First-principles data

RPBE on rescaled r²SCAN geometries run on NbP [I41md], free-standing 0.66 nm thick (112) film, 6 atomic layers, unlike faces with the top one Nb-terminated, with 3.4 Cl atoms/nm² adsorbed in an ordered layer on the top face, 300 K, current along [1-10] (remark: not checked against measurements; functionals differ widely on its moments) finished: ballistic conductance per width (Fermi level shifted by -0.2 eV) = 1.37 G₀/nm, ballistic conductance per width (Fermi level shifted by -0.1 eV) = 1.75 G₀/nm, ballistic conductance per width (Fermi level shifted by +0.1 eV) = 2.98 G₀/nm, ballistic conductance per width (Fermi level shifted by +0.2 eV) = 3.22 G₀/nm
RPBE on rescaled r²SCAN geometries run on Ru [P63/mmc], isolated 0.68 nm thick (11-20) slab, thickness: 5 atomic layers, top-side adsorbate: ordered H at 5 atoms/nm², temperature: 300 K, transport direction: [1-100] (remark: not checked against measurements; functionals differ widely on its moments) finished: ballistic conductance per width = 5.71 G₀/nm, ballistic conductance per cross-sectional area = 0.647 ×10¹⁵ S/m², ratio to the bulk's ballistic conductance per area = 0.468, ratio to the bulk's conductivity (at the same constant relaxation time) = 0.164, share of the ballistic conductance in the majority spin channel = 47 %, ratio to the clean film's ballistic conductance (along the same crystal direction) = 0.725
r2SCAN meta-GGA run on As1 Nb1 [I41md], isolated 1.13 nm thick (112) slab, 10-atomic-layer slab with inequivalent surfaces, ordered H overlayer adsorbed on the Nb-terminated top at a coverage of 3.2 atoms nm⁻², current in the [1-10] direction at 300 K (remark: not checked against measurements; magnetic here, unlike the bulk, perhaps spuriously; functionals differ widely on its moments; very sensitive to the Fermi level) finished: ballistic conductance per width (Fermi level shifted by -0.2 eV) = 1.75 G₀/nm, ballistic conductance per width (Fermi level shifted by -0.1 eV) = 0.965 G₀/nm, ballistic conductance per width (Fermi level shifted by +0.1 eV) = 1.71 G₀/nm, ballistic conductance per width (Fermi level shifted by +0.2 eV) = 2.73 G₀/nm
PBEsol + non-self-consistent spin-orbit coupling on rescaled r²SCAN geometries run on Al1 Nb3 [Pm-3n], isolated 1.24 nm thick (100) slab, 9-atomic-layer film at 300 K, mixed Al–Nb termination at each surface, current flow along the less conducting <100> direction in the film plane (remark: not checked against measurements; functionals differ widely on its moments) finished: ballistic conductance per width = 7.41 G₀/nm, ballistic conductance per cross-sectional area = 0.468 ×10¹⁵ S/m², ratio to the bulk's ballistic conductance per area = 0.518, ratio to the bulk's conductivity (at the same constant relaxation time) = 0.360
RPBE on rescaled r²SCAN geometries run on Al1 Ti1 [P4/mmm], isolated 3.01 nm thick (111) slab, hkl and uvw in the 4-atom cell basis, number of atomic layers = 13, temperature 300 K, transport direction [1-10] (remark: not checked against measurements; functionals differ widely on its moments) finished: ballistic conductance per width = 21.3 G₀/nm, ballistic conductance per cross-sectional area = 0.543 ×10¹⁵ S/m², ratio to the bulk's ballistic conductance per area = 0.644, ratio to the bulk's conductivity (at the same constant relaxation time) = 0.495, share of the ballistic conductance in the majority spin channel = 50 %
PBEsol on rescaled r²SCAN geometries run on Al3 Hf1 [I4/mmm], isolated 1.99 nm thick (001) slab, D0₂₂ phase, N = 9 layers, double-sided Al termination, 300 K, j ∥ [110] (remark: not checked against measurements) finished: ballistic conductance per width (Fermi level shifted by -0.2 eV) = 9.52 G₀/nm, ballistic conductance per width (Fermi level shifted by -0.1 eV) = 9.45 G₀/nm, ballistic conductance per width (Fermi level shifted by +0.1 eV) = 9.52 G₀/nm, ballistic conductance per width (Fermi level shifted by +0.2 eV) = 9.70 G₀/nm
PBEsol + non-self-consistent spin-orbit coupling on rescaled r²SCAN geometries run on N1 Ta2 [P-3m1], isolated 1.96 nm thick (0001) slab, 12 atomic layers thick, terminated on each side by Ta 1.26 Å above the next N plane before relaxation, current in the [11-20] direction at 300 K (remark: not checked against measurements) finished: ballistic conductance per width = 14.8 G₀/nm, ballistic conductance per cross-sectional area = 0.589 ×10¹⁵ S/m², ratio to the bulk's ballistic conductance per area = 0.900, ratio to the bulk's conductivity (at the same constant relaxation time) = 0.606
PBEsol + non-self-consistent spin-orbit coupling on rescaled r²SCAN geometries run on Mo2 N1 [I41/amd], isolated 1.19 nm thick (001) slab, 18 atomic layers, 300 K, current along the in-plane ⟨100⟩ axis of lower conductance (remark: not checked against measurements) finished: ballistic conductance per width = 6.33 G₀/nm, ballistic conductance per cross-sectional area = 0.415 ×10¹⁵ S/m², ratio to the bulk's ballistic conductance per area = 0.441, ratio to the bulk's conductivity (at the same constant relaxation time) = 0.264
RPBE on rescaled r²SCAN geometries run on Ti [P63/mmc], isolated 2.32 nm thick (0001) slab, 10-layer slab at 300 K, current in the [11-20] direction (remark: not checked against measurements; functionals differ widely on its moments) finished: ballistic conductance per width = 18.3 G₀/nm, ballistic conductance per cross-sectional area = 0.606 ×10¹⁵ S/m², ratio to the bulk's ballistic conductance per area = 0.978, ratio to the bulk's conductivity (at the same constant relaxation time) = 0.847, share of the ballistic conductance in the majority spin channel = 51 %
PBEsol + non-self-consistent spin-orbit coupling on rescaled r²SCAN geometries run on WC [P-6m2], free-standing 0.71 nm thick (0001) film, 5 atomic layers, both faces W-terminated, with 6.8 Cl atoms/nm² adsorbed in an ordered layer on the top face, 300 K, current along [1-100] (remark: not checked against measurements; the adsorbed atoms are so close that they probably repel and overlap) finished: ballistic conductance per width = 5.10 G₀/nm, ballistic conductance per cross-sectional area = 0.559 ×10¹⁵ S/m², ratio to the bulk's ballistic conductance per area = 1.88, ratio to the bulk's conductivity (at the same constant relaxation time) = 1.39, ratio to the clean film's ballistic conductance (along the same crystal direction) = 0.830
PBEsol on rescaled r²SCAN geometries run on Pt2Al3 [P-3m1], free-standing 0.63 nm thick (01-12) film, 9 atomic layers, 300 K, current along [01-1-1] (remark: not checked against measurements) finished: ballistic conductance per width = 3.23 G₀/nm, ballistic conductance per cross-sectional area = 0.395 ×10¹⁵ S/m², ratio to the bulk's ballistic conductance per area = 0.885, ratio to the bulk's conductivity (at the same constant relaxation time) = 0.407
RPBE on rescaled r²SCAN geometries run on Hf1 Si2 [Cmcm], isolated 1.89 nm thick (110) slab, atomic layers: 32, termination: Si on both faces, as-cut spacing to next Si layer: 0.38 Å, temperature: 300 K, transport direction: [001] (remark: not checked against measurements) finished: ballistic conductance per width (Fermi level shifted by -0.2 eV) = 6.17 G₀/nm, ballistic conductance per width (Fermi level shifted by -0.1 eV) = 6.63 G₀/nm, ballistic conductance per width (Fermi level shifted by +0.1 eV) = 6.05 G₀/nm, ballistic conductance per width (Fermi level shifted by +0.2 eV) = 6.42 G₀/nm
PBEsol + non-self-consistent spin-orbit coupling on rescaled r²SCAN geometries run on N1 Ta1 [Fm-3m], isolated 0.47 nm thick (110) slab, 3-layer slab at 300 K, current in the [1-10] direction (remark: not checked against measurements; functionals differ widely on its moments) finished: ballistic conductance per width = 6.35 G₀/nm, ballistic conductance per cross-sectional area = 1.06 ×10¹⁵ S/m², ratio to the bulk's ballistic conductance per area = 0.673, ratio to the bulk's conductivity (at the same constant relaxation time) = 0.402
PBEsol on rescaled r²SCAN geometries run on Al1 Os1 [Pm-3m], isolated 0.78 nm thick (111) slab, 9 atomic planes, both outermost planes Al, [10-1] transport at 300 K (remark: not checked against measurements) finished: ballistic conductance per width (Fermi level shifted by -0.2 eV) = 8.59 G₀/nm, ballistic conductance per width (Fermi level shifted by -0.1 eV) = 7.02 G₀/nm, ballistic conductance per width (Fermi level shifted by +0.1 eV) = 8.21 G₀/nm, ballistic conductance per width (Fermi level shifted by +0.2 eV) = 7.60 G₀/nm